Simulation summary

Formula & Space group & Method & net magnetic moment μ [μ_B/atom] \\
\hline
Cu2MnSnSe4 & Fmm2 & GGA-PBE & 0.60 \\